Simulation summary

- CrRh3 (Pm-3m), (111) surface plane, film 8.6 angstroms in thickness: DFT-r2SCAN ⟨dNN⟩ 2.628 Å, slab thickness between the outermost nuclei 6.513 Å, minimum nearest-neighbour distance 2.608 Å